First-principles data

crystal; space group; system; functional; phonon thermal conductivity in the c direction at 450 K from the BTE with r2SCAN+U force constants [W/(m·K)]
Ni3Zn10O16; C2/m; temperature: 450; r²SCAN+U; 1.39